Simulation summary

TaIr3Al2 (P4/mmm), neutral Ta vacancy, 24-atom cell | r2SCAN | DOS near E_F (about ±0.4 eV) 0.372 states/eV per atom
Dy₂O₂S (#164) | PBEsol | a-axis length 3.755 Å | lattice constant c 6.506 Å | mass density 8.133 g/cm3 | mean NN distance 2.361 Å | smallest interatomic separation 2.243 Å [experimental value: a = 3.803, c = 6.603 Å (La2O3 type), density = 7.88 g/cm³ (X-ray)]
Mn₂CoO₆, neutral Co on the Mn site (Co_Mn) in a sheet, 27-atom simulation cell | HSE06 (remark: not the ground state; doubtful: two programs disagree under PBEsol) | net spin magnetic moment per cell 19 μ_B
IrB (#63), (100) surface, 10.1 Å thick film | HSE06 | calculated energy band gap 0.00 eV